Simulation summary

Calculations on silver bismuth tungstate [P1̄, no. 2] with r2SCAN meta-GGA (remark: without LO-TO splitting) yield a highest phonon wavenumber at q = 0 (without LO–TO splitting) of 883 cm^-1.

Calculations on V₅Ni [P2/m, no. 10] with HSE06 hybrid DFT (remark: without LO-TO splitting) yield a highest phonon wavenumber at q = 0 (without LO–TO splitting) of 310 cm^-1.

Calculations on In2Te [R-3m] (at 4 GPa) with MACE-MPA-0 (machine-learned potential) (remark: without LO-TO splitting) yield a highest phonon wavenumber at q = 0 (without LO–TO splitting) of 132 cm^-1.

With r2SCAN meta-GGA, we obtain for Na₂TaNbO₆ [Imm2, no. 44] (remark: without LO-TO splitting) a highest phonon wavenumber at q = 0 (without LO–TO splitting) of 967 cm^-1.

With PET-MAD-S 1.6+D3(BJ) (machine-learned potential), we obtain for InGeS₃ [P3̄1m, no. 162] (remark: without LO-TO splitting) a highest phonon wavenumber at q = 0 (without LO–TO splitting) of 380 cm^-1.

With HSE06+D3, we obtain for Li2HfI6 [P-31m] (remark: without LO-TO splitting) a highest phonon wavenumber at q = 0 (without LO–TO splitting) of 243 cm^-1.

Calculations on C₂GeSi₉ [P3m1, no. 156] with PET-MAD-S 1.6 (machine-learned potential) (remark: without LO-TO splitting) yield a highest phonon wavenumber at q = 0 (without LO–TO splitting) of 755 cm^-1.

With DFT-LDA, we obtain for WSi [P4/nmm] (+2% uniaxial strain along [100], other dimensions held) (remark: without LO-TO splitting) a highest phonon wavenumber at q = 0 (without LO–TO splitting) of 377 cm^-1.

Calculations on LaAgPt2Tl2 [Cccm] with r2SCAN meta-GGA (remark: without LO-TO splitting) yield a highest phonon wavenumber at q = 0 (without LO–TO splitting) of 186 cm^-1.

Calculations on cobalt distannide [I4/mcm, no. 140] (-1.5% uniaxial strain along [110]) with GGA-PBEsol (remark: without LO-TO splitting) yield a highest phonon wavenumber at q = 0 (without LO–TO splitting) of 233 cm^-1.

Calculations on Ca₄SSe₃ [Cmmm, no. 65] (-2.4% biaxial strain in the (001) plane) with GGA-PBEsol (remark: without LO-TO splitting) yield a highest phonon wavenumber at q = 0 (without LO–TO splitting) of 275 cm^-1.

Calculations on IrAg₇ [Fm3̄m, no. 225] with GGA-PBEsol (remark: without LO-TO splitting) yield a highest phonon wavenumber at q = 0 (without LO–TO splitting) of 195 cm^-1.

Calculations on ScInN₂ [R3̄m, no. 166] with PET-OMAD-S (machine-learned potential) (remark: without LO-TO splitting) yield a highest phonon wavenumber at q = 0 (without LO–TO splitting) of 617 cm^-1.

With GGA-PBEsol, we obtain for Ta₃NbW₂C₃ [P3m1, no. 156] (remark: without LO-TO splitting) a highest phonon wavenumber at q = 0 (without LO–TO splitting) of 674 cm^-1.

With PET-MAD-S 1.6+D3(BJ) (machine-learned potential), we obtain for Cs₂CaH₂F₂ [I4/mmm, no. 139] (at 4 GPa) (remark: without LO-TO splitting) a highest phonon wavenumber at q = 0 (without LO–TO splitting) of 1141 cm^-1.

Calculations on MgLiCuSnS₄ [I4̄, no. 82] (+2% biaxial strain in the (001) plane) with SevenNet-l3i5 (machine-learned potential) (remark: without LO-TO splitting) yield a highest phonon wavenumber at q = 0 (without LO–TO splitting) of 349 cm^-1.

With PET-OMAD-S+D3(BJ) (machine-learned potential), we obtain for Ga₂Al₄P₃As₃ [Pmm2, no. 25] (remark: without LO-TO splitting) a highest phonon wavenumber at q = 0 (without LO–TO splitting) of 459 cm^-1.

With HSE06+D3(BJ), we obtain for AgBrCl [P2₁/m, no. 11] (+2% uniaxial strain along [010]) (remark: without LO-TO splitting) a highest phonon wavenumber at q = 0 (without LO–TO splitting) of 239 cm^-1.

With r2SCAN meta-GGA, we obtain for B2AsSb [P-4m2] (+4.5% shear strain between [100] and [001]) (remark: without LO-TO splitting) a highest phonon wavenumber at q = 0 (without LO–TO splitting) of 688 cm^-1.

Calculations on Na2ZnSiTe4 [I-4] with GGA-PBEsol (remark: without LO-TO splitting) yield a highest phonon wavenumber at q = 0 (without LO–TO splitting) of 354 cm^-1.

Calculations on Ag₂CuTaTe₄ [P4̄2m, no. 111] with PET-OMAD-S (machine-learned potential) (remark: without LO-TO splitting) yield a highest phonon wavenumber at q = 0 (without LO–TO splitting) of 207 cm^-1.

With r2SCAN meta-GGA, we obtain for A15 vanadium-gallium (+3% biaxial strain in the (001) plane, other dimensions held) (remark: without LO-TO splitting) a highest phonon wavenumber at q = 0 (without LO–TO splitting) of 242 cm^-1.

With GGA-PBEsol, we obtain for cuprous phosphate [P4̄3m, no. 215] (remark: without LO-TO splitting) a highest phonon wavenumber at q = 0 (without LO–TO splitting) of 936 cm^-1.

With GGA-PBEsol, we obtain for Ca₂BiSb₂ [Immm, no. 71] (remark: without LO-TO splitting) a highest phonon wavenumber at q = 0 (without LO–TO splitting) of 186 cm^-1.